Within r²SCAN+rVV10, Rb₂Tb₂ZrS₆ in No. 12 is found to have a conduction-band density-of-states effective mass of 1.1 m_e, a N_C (300 K) of 2.8e+19 per cm³, a ΔE to next CB of 0.31 eV, an effective mass of a hole (m*_h) of 0.85 m_e, a DOS effective mass m*_DOS (holes) of 1.9 m_e and an effective density of states in the valence band at 300 K of 6.4e+19 per cm³.